First-principles data

| Crystal | Space group | Case | Functional | Shortest B–S bond length, q = 0 [Å] | Displacement of B from the lattice site in charge state 0 [Å] | Shortest B–S bond length, q = -1 [Å] | Displacement of B from the lattice site in charge state -1 [Å] | Shortest B–S bond length, q = -2 [Å] | Displacement of B from the lattice site in charge state -2 [Å] |
|---|---|---|---|---|---|---|---|---|---|
| 2H-MoS2 | P63/mmc | B on Mo's site | HSE06 | 1.90 | 0.90 | 1.89 | 0.89 | 1.89 | 0.84 |